Computed values

With r2SCAN, we obtain for La2Be2O5 [C2/c, No. 15] a density of 6.07 g/cm3, a decomposition energy (negative if stable) of 10 meV/atom and an atomization energy per atom of 6.66 eV/atom. Experiment gives it a density of 6.061 g/cm³ (monoclinic, single crystal).
Calculations on Ba2ScPaO6 [Fm-3m, No. 225] (no spin) with r2SCAN+U yield a density of 6.85 g/cm3.
With PBE, we obtain for PbThCl6 [R-3, No. 148] a density of 3.88 g/cm3, a decomposition energy (negative if stable) of 6 meV/atom and an atomization energy per atom of 4.06 eV/atom.
With r2SCAN+rVV10, we obtain for Tl2PdI4Cl2 [Pc, No. 7] a density of 6.22 g/cm3 and an atomization energy per atom of 2.56 eV/atom.
Calculations on MgCdZn2Te4 [I-4] with r2SCAN+rVV10 yield a density of 5.22 g/cm3, a decomposition energy (negative if stable) of 9 meV/atom and an atomization energy per atom of 2.71 eV/atom.
Calculations on CrMoF6 [R-3, No. 148] with r2SCAN+U yield a density of 4.23 g/cm3.
With r2SCAN, we obtain for TmMn4Ge2 [R-3m, No. 166] a density of 7.69 g/cm3, a decomposition energy (negative if stable) of 52 meV/atom and an electronic density of states at the Fermi level N(E_F) of 0.44 per eV per atom.
With r2SCAN+rVV10, we obtain for CsTcCl3 [P63/mmc, No. 194] a density of 4.43 g/cm3, a decomposition energy (negative if stable) of 238 meV/atom, an atomization energy per atom of 3.65 eV/atom and an electronic density of states at the Fermi level N(E_F) of 0.57 per eV per atom.
With PBE, we obtain for Y2MgGeO6 [P21/c, No. 14] (no spin) a density of 5.42 g/cm3 and an atomization energy per atom of 6.03 eV/atom.
With r2SCAN+U, we obtain for Li5Co2F12 [P312] a density of 3.51 g/cm3 and a decomposition energy (negative if stable) of 23 meV/atom.
Calculations on Mn3Ta6O11 [P-3m1] with r2SCAN+U yield a density of 10.06 g/cm3 and a decomposition energy (negative if stable) of 98 meV/atom.
Calculations on Na2Cu2RuO6 [C2/m, No. 12] with r2SCAN yield a density of 4.92 g/cm3, a decomposition energy (negative if stable) of 58 meV/atom, an atomization energy per atom of 4.18 eV/atom and an electronic density of states at the Fermi level N(E_F) of 0.11 per eV per atom.